Computed values

Formula, Symmetry, System, Theory, Remark, Electron work function [eV], measured
Rb2PdTe2, #71, "(100) slab, 8.0 Å film", optB88-vdW, -, 3.01, -
MgZn2O3, #12, "(100) slab, 4.5 Å film", PBE+D3(BJ), -, 4.20, -
β-manganese monoboride, -, "(001) slab, 6.1 Å film", DFT-PBEsol, -, 4.90, -
CsCl-type CoFe, -, "(110) slab, 10.0 Å film", DFT-PBE, -, 4.85, -
delafossite copper indium oxide, #166, "(10-10) slab, 3.8 Å film", DFT (LDA), -, 5.28, -
LiBeIrCu, #216, "(110) slab, 3.9 Å film", DFT-PBEsol, -, 3.86, -
beta-antimony dioxide, #15, "(001) slab, 6.5 Å film", PBE+rVV10L, -, 5.08, -
VMnC, #119, "(100) slab, 3.9 Å film", PW91, doubtful, 4.28, -
Fe (elemental iron), #229, "(001) slab, 13.8 Å film", WC, -, 4.08, "work function = 4.68 eV (bcc, single crystal, (001) face)"
Sn2GeSi, #8, "(010) slab, 8.2 Å film", revPBE, -, 4.07, -
WC-type NbN, P-6m2, "(11-20) surface, 10.4 Å film", DFT-r2SCAN, -, 4.13, NbN (phase not stated): work function = 3.92 eV
η-AuSn4, #68, "(110) slab, 11.5 Å film", DFT-PBEsol, -, 4.19, -